First-principles data

orthorhombic Ta3V3N10 (Amm2), (001) in-plane biaxial strain of +0.5% by DFT-HSE06 → calculated band gap 1.4 eV
tetragonal CoCuO4 (I4_1md), P = 16 GPa by AM05 → density of states within about 0.4 eV of the Fermi level 0.698 states/eV per atom, spin polarisation near the Fermi level -10.55 %, largest spin moment on one atom 0.810 μB
orthorhombic Co4Al3Ge (Pmmm), ε = -3% along [001], all other strain components zero by WC → density of states within about 0.2 eV of the Fermi level 0.590 states/eV per atom, spin polarisation near the Fermi level 34.81 %, largest spin moment on one atom 0.372 μB, energy relative to the unstrained cell 12.04 meV/atom, uniaxial stress, positive in tension -11.31 GPa
trigonal Nb3TiSi2Sn2 (P-3m1), P-3m1 ordering, 20% unlike pairs by MACE-MPA-0 (machine-learned potential) → transverse speed of sound in a polycrystal 3.114 km/s, elastic Debye temperature 387.6 K
tetragonal NbRu5Al4 (P4/mmm) by DFT-PBEsol → density of states within about 0.2 eV of the Fermi level 0.620 states/eV per atom
monoclinic C21H12OSe2 (P2/c) by rVV10 (remark: doubtful: the cells may differ in a second way, such as a distortion that only some of them made, so their differences needn't come from the stated change) → lowest optical phonon at the zone centre (negative if imaginary) 29.03 cm⁻¹
triclinic C6H8Br4Hg2N2 (P-1), using the C6H8Cl4Hg2N2 cell parameters by r2SCAN+D4 → hole mass (harmonic mean over directions) 1.202 m_e
orthorhombic NiAl3 (Pmmm), (001) in-plane biaxial strain of -1.6% by DFT-r2SCAN → calculated band gap 0.0 eV [experimental value: unstrained NiAl3 (Pnma): band gap 0 eV (metallic, no gap)]